Computed values

formula  space group  case  method  remark  E(ε) − E(0) [meV per atom]
layered perovskite Sr2RuO4  I4/mmm  -2.4% biaxial strain in the (001) plane, other dimensions held  PBE  doubtful  19.98